amorphous-phase InGaZnO4, Ga atom (neighbours O at 1.89, 1.89, 1.92 and 2.01 Å; H at 1.75 Å; nearest metal Ga at 2.95 Å; 1.75 Å from the defect) at interstitial H (charge -1; as H on metal; nearest metals Ga at 1.8 Å, In at 2.0 Å, Zn at 2.3 Å, Ga at 2.9 Å and In at 3.2 Å) by LAK ΔSCF on r²SCAN geometries (remark: not checked against measurements; a learned potential made the glass; usually not the lowest form at this charge; includes a lasting rearrangement of the glass; without the cell's charged background, about 0.2 eV higher per unit of positive charge) -> Ga 2p core-level binding energy shift relative to the Ga average in the defect-free film -0.16 eV